Computed values

| Formula | Space group | Case | Functional | Remark | Result |
|---|---|---|---|---|---|
| hafnia (HfO2) | Pca21, No. 29 | Hf-site Sc complexed with O-site N, charge +1, spin 1/2, on the O site with 3 Hf at a mean 2.10 Å, about C1 symmetry, nucleus: Hf with 7 O at 2.05 to 2.41 Å, 3.22 Å from the atom with the most spin | r²SCAN on HSE06 geometries | the electron may be partly the host's own | net spin on the atom (in its Voronoi cell) 0.009 electrons |
| HfZrO4 | Pc | Ga on Hf's site next to La on Zr's site, polar orthorhombic phase, Hf and Zr in alternate (001) planes, charge -1, spin 1/2, about C1 symmetry, nucleus: La with 8 O at 2.32 to 2.78 Å, part of the defect, 4.43 Å from the atom with the most spin | PBEsol on HSE06 geometries | this charge is never the stable one | net spin on the atom (in its Voronoi cell) 0.019 electrons |
| 4H-silicon carbide | - | Si-site Ir, 4H polytype, charge -2, spin 3/2, on the hexagonal site of Si, about C3v symmetry, nucleus: Si with 4 C at 1.83 to 1.90 Å, 3.07 Å from the atom with the most spin, mean of 6 alike | HSE06 hybrid DFT | - | net spin on the atom (in its Voronoi cell) 0.047 electrons; net s spin on the atom (in its PAW sphere) 0.002 electrons; net p spin on the atom (in its PAW sphere) 0.002 electrons; net d spin on the atom (in its PAW sphere) 0.013 electrons |
| diamond cubic Si | Fd-3m | Se on Si's site next to Zn on Si's site, charge +1, spin 1/2, about Cs symmetry, nucleus: Si with 4 Si at 2.36 to 2.37 Å, 3.82 Å from the atom with the most spin, mean of 2 alike | DD-PBE0 on HSE06 geometries | probably depends on the cell's size | net spin on the atom (in its Voronoi cell) 0.026 electrons |